First-principles data

bare Ir(111) slab, surface Ir atom (bonded to 9 Ir, and to Hf of the adsorbate; level with the adsorbate-free surface's top heavy atom; one of 2 alike) beside the adsorbed product of the step HfCl4 → HfCl3* + Cl*, surface coverage 0.98 nm⁻²
functional: PBEsol ΔSCF on r²SCAN+rVV10 geometries
remark: its lab check passed, but had no case like this; the product may have lower forms
binding energy of the Ir 4f7/2 photoemission line (zero at the Fermi level, calibrated using one measured line): 60.28 eV
E_B(Ir 4f7/2) − E_B(substrate Ir 4f7/2): -0.52 eV